1. BCl3 adsorbed on Si(110), with one H on each top Si atom, coverage 0.80 per nm², intact: r²SCAN+rVV10 shortest non-bonded adsorbate B to surface H distance 2.60 Å, maximum adsorption-induced B–Cl bond length change 0.003 Å
2. gas-phase dissociative ionization e⁻ + RhCp(SMe2) → Rh(SMe2) + Cp⁺ + 2 e⁻: ωB97M-V//ωB97X-D3(BJ) (remark: not checked against measurements; a ground state's spin is unsure) 0 K thermochemical limit for the reaction 11.39 eV
3. oxidative attack of aqueous H2O2, accompanied by the H3O⁺ ion, on the In–As bond of the In(OH)2(H2O)-AsH2 cluster representing InAs, nonconcerted oxidation, 3 additional explicit H₂O, 1 M preformed etchant complex: LC-ωPBE-D3(BJ)/SMD//B3LYP-D4 (remark: this method missed its lab check; the change with temperature is unreliable; B3LYP-D4 and ωB97M-V disagree, so the saddle may be misplaced; the metal has fewer neighbors than in many solids, so may react far more easily than its film; the metal may hold too few waters; ωB97M-V's barriers on metals are below measured ones) common logarithm of the transition-state theory (TST) rate per bond per second with 1 molar pre-associated etchant at 80 °C -7.4
4. dissociation of CCHCHCC* into CHCHCC* and C* on Mo/N-terminated β-Mo2N(001): RPBE//rev-vdW-DF2 activation energy (Ea) relative to the adsorbed reactant state 1.02 eV
5. gaseous BrF2, name: bromine difluoride: binary-encounter-Bethe (BEB) theory on Hartree-Fock orbitals with an ωB97M-V threshold (remark: not checked against measurements) 15 eV total electron ionisation (EI) cross-section 0.185 Å², 20 eV total electron ionisation (EI) cross-section 0.884 Å², 30 eV total electron ionisation (EI) cross-section 2.51 Å², 50 eV total electron ionisation (EI) cross-section 4.24 Å², 70 eV total electron ionisation (EI) cross-section 4.92 Å², 100 eV total electron ionisation (EI) cross-section 5.16 Å²
6. molybdenum–xenon neutral-atom pair in isolation, lowest electronic state found, relative to the separated-atom limit: scalar-relativistic CCSD(T) (remark: not checked against measurements) V(r = 0.8 Å) 654.1 eV, V(r = 0.9 Å) 420.9 eV, V(r = 1 Å) 279.7 eV, V(r = 1.1 Å) 188.7 eV, V(r = 1.2 Å) 128.0 eV, V(r = 1.3 Å) 88.45 eV
7. β-Si3N4 (P63/m), vacancy of Si, net spin 2 μB at charge 0 and 1 μB at charge -1: HISS (remark: this method missed its lab check) trap level Et − Ev (0/-) 1.75 eV, trap depth Ec − Et (0/-) 4.87 eV
8. AlH2(N(CH3)2) surface species on Al/Ir-terminated IrAl(110): detailed balance with unit sticking on rev-vdW-DF2 (remark: this method missed its lab check on binding energies; a bond is so stretched that an adsorbate may be little more than its pieces) log10 k_des(200 °C) in s⁻¹ -21.4, log10 k_des(300 °C) in s⁻¹ -14.8, log10 k_des(400 °C) in s⁻¹ -10.2